Crystal; Case; Theory; Remark; Result
gas-phase NiCl₂ + HN(CH₃)₂ ⟶ Ni(N(CH₃)₂)Cl + HCl; -; CCSD(T)//ωB97X-D3(BJ); "the same calculation in ωB97M-V missed its lab check on transition metals' reaction enthalpies; a large T1 diagnostic"; heat of reaction ΔH at 298 K 53.0 kJ/mol
gas-phase ligand-exchange reaction Hf(CH₃O)₄ + Zn(C₂H₅)₂ → Hf(C₂H₅)(CH₃O)₃ + Zn(C₂H₅)(CH₃O); -; ωB97M-V//ωB97X-D3(BJ); not checked against measurements; "heat of reaction ΔH at 298 K 106.9 kJ/mol; reaction Gibbs free energy (T = 100 °C, p = 1 bar) 97.0 kJ/mol; reaction Gibbs free energy (T = 200 °C, p = 1 bar) 93.8 kJ/mol; reaction Gibbs free energy (T = 300 °C, p = 1 bar) 90.6 kJ/mol; reaction Gibbs free energy (T = 400 °C, p = 1 bar) 87.3 kJ/mol"
gas-phase ligand-exchange reaction SiBr₄ + Ga(CH₃)₃ → SiBr₃CH₃ + Ga(CH₃)₂Br; -; PW6B95-D3(BJ)//ωB97X-D3(BJ); not checked against measurements; heat of reaction ΔH at 298 K -98.3 kJ/mol
the gas-phase ligand exchange WHBr4 + BH3 → WH2Br3 + BH2Br; -; PBE0-D3(BJ)//ωB97X-D3(BJ); "not checked against measurements; strong spin-orbit coupling is left out"; heat of reaction ΔH at 298 K -7.2 kJ/mol
gas-phase silylation reaction SiF₄ + Si₂Cl₆ → SiCl₃SiF₃ + SiCl₃F; -; ωB97M-V//ωB97X-D3(BJ); not checked against measurements; "heat of reaction ΔH at 298 K 20.9 kJ/mol; reaction Gibbs free energy (T = 100 °C, p = 1 bar) 12.0 kJ/mol; reaction Gibbs free energy (T = 200 °C, p = 1 bar) 9.4 kJ/mol; reaction Gibbs free energy (T = 300 °C, p = 1 bar) 6.6 kJ/mol; reaction Gibbs free energy (T = 400 °C, p = 1 bar) 3.8 kJ/mol"
gas-phase abstraction NbH3Cp2 + Cl → NbH2Cp2 + HCl; -; ωB97M-V//ωB97X-D3(BJ); this method missed its lab check on transition metals' reaction enthalpies; "heat of reaction ΔH at 298 K -182.4 kJ/mol; reaction Gibbs free energy (T = 100 °C, p = 1 bar) -193.8 kJ/mol; reaction Gibbs free energy (T = 200 °C, p = 1 bar) -196.7 kJ/mol; reaction Gibbs free energy (T = 300 °C, p = 1 bar) -199.5 kJ/mol; reaction Gibbs free energy (T = 400 °C, p = 1 bar) -202.2 kJ/mol"
gas-phase addition of N₂H₄ to MoOF₄ to form Mo(NH₂NH)(OH)F₄; -; CCSD(T)//ωB97X-D3(BJ); not checked against measurements; heat of reaction ΔH at 298 K -6.6 kJ/mol
gas-phase addition of HBr to WOF₄ to form W(OH)BrF₄; -; ωB97M-V//ωB97X-D3(BJ); not checked against measurements; "heat of reaction ΔH at 298 K 6.0 kJ/mol; reaction Gibbs free energy (T = 100 °C, p = 1 bar) 53.4 kJ/mol; reaction Gibbs free energy (T = 200 °C, p = 1 bar) 66.2 kJ/mol; reaction Gibbs free energy (T = 300 °C, p = 1 bar) 78.9 kJ/mol; reaction Gibbs free energy (T = 400 °C, p = 1 bar) 91.4 kJ/mol"
gas-phase ligand-exchange reaction MoCl₄ + Al(C₂H₅)₃ → Mo(C₂H₅)Cl₃ + Al(C₂H₅)₂Cl; -; CCSD(T)//ωB97X-D3(BJ); not checked against measurements; heat of reaction ΔH at 298 K -84.3 kJ/mol
gas-phase ligand-exchange reaction TiH₂Cl₂ + SiH₄ → TiH₃Cl + SiH₃Cl; -; CCSD(T)//ωB97X-D3(BJ); not checked against measurements; heat of reaction ΔH at 298 K 130.6 kJ/mol
gas-phase formation of SiBr₃OOH and HBr from SiBr₄ and H₂O₂ by protonolysis; -; CCSD(T)//ωB97X-D3(BJ); -; heat of reaction ΔH at 298 K -14.1 kJ/mol
the gas-phase protolysis TaF5 + PH3 → Ta(PH2)F4 + HF; -; CCSD(T)//ωB97X-D3(BJ); the same calculation in ωB97M-V missed its lab check on transition metals' reaction enthalpies; heat of reaction ΔH at 298 K 129.5 kJ/mol
gas-phase formation of GaH₂F and HF from GaHF₂ and H₂ by protonolysis; -; PBE0-D3(BJ)//ωB97X-D3(BJ); -; heat of reaction ΔH at 298 K 70.9 kJ/mol
gas-phase ligand-exchange reaction WHF₅ + BH₃ → WH₂F₄ + BH₂F; -; PBE0-D3(BJ)//ωB97X-D3(BJ); not checked against measurements; heat of reaction ΔH at 298 K -63.6 kJ/mol
gas-phase abstraction Ir(acac)3 + H → Ir(CH3C(O)CHC(CH2)O)(acac)2 + H2; acac: acetylacetonate; r2SCAN-D4//ωB97X-D3(BJ); the same calculation in ωB97M-V missed its lab check on transition metals' reaction enthalpies; heat of reaction ΔH at 298 K -62.2 kJ/mol
SiCl₄ + GeH₂ → GeH₂ClSiCl₃ (insertion, gas phase); -; ωB97M-V//ωB97X-D3(BJ); -; "heat of reaction ΔH at 298 K -141.7 kJ/mol; reaction Gibbs free energy (T = 100 °C, p = 1 bar) -90.5 kJ/mol; reaction Gibbs free energy (T = 200 °C, p = 1 bar) -75.9 kJ/mol; reaction Gibbs free energy (T = 300 °C, p = 1 bar) -61.2 kJ/mol; reaction Gibbs free energy (T = 400 °C, p = 1 bar) -46.6 kJ/mol"
gas-phase oxidative addition RhCp + HBr → RhHCpBr; -; CCSD(T)//ωB97X-D3(BJ); the same calculation in ωB97M-V missed its lab check on transition metals' reaction enthalpies; heat of reaction ΔH at 298 K -232.2 kJ/mol
the gas-phase protolysis TaH2Cp2Cl + HCl → TaHCp2Cl2 + H2; -; PBE0-D3(BJ)//ωB97X-D3(BJ); the same calculation in ωB97M-V missed its lab check on transition metals' reaction enthalpies; heat of reaction ΔH at 298 K -73.8 kJ/mol
the gas-phase ligand exchange ZrH2F2 + AlH3 → ZrH3F + AlH2F; -; PW6B95-D3(BJ)//ωB97X-D3(BJ); not checked against measurements; heat of reaction ΔH at 298 K 53.7 kJ/mol
gas-phase formation of W(CH₃O)₃Cl₂ and HCl from W(CH₃O)₂Cl₃ and CH₃OH by protonolysis; -; PW6B95-D3(BJ)//ωB97X-D3(BJ); "the same calculation in ωB97M-V missed its lab check on transition metals' reaction enthalpies; strong spin-orbit coupling is left out"; heat of reaction ΔH at 298 K 10.0 kJ/mol
the gas-phase ligand exchange ReF6 + SiH3N(CH3)2 → Re(N(CH3)2)F5 + SiH3F; -; PW6B95-D3(BJ)//ωB97X-D3(BJ); "not checked against measurements; strong spin-orbit coupling is left out"; heat of reaction ΔH at 298 K -164.3 kJ/mol
gas-phase protolysis Sc(Me-amd)Cp2 + HCl → Sc(Me-amd)CpCl + CpH; Me-amd: N,N'-dimethylacetamidinate; r2SCAN-D4//ωB97X-D3(BJ); the same calculation in ωB97M-V missed its lab check on transition metals' reaction enthalpies; heat of reaction ΔH at 298 K -30.1 kJ/mol
gas-phase formation of Al(CH₃)BrCl and CH₄ from Al(CH₃)₂Cl and HBr by protonolysis; -; r2SCAN-D4//ωB97X-D3(BJ); -; heat of reaction ΔH at 298 K -158.8 kJ/mol
gas-phase ligand-exchange reaction Ta(CH₃)₂F₃ + Al(CH₃)₃ → Ta(CH₃)₃F₂ + Al(CH₃)₂F; -; PBE0-D3(BJ)//ωB97X-D3(BJ); not checked against measurements; heat of reaction ΔH at 298 K -14.7 kJ/mol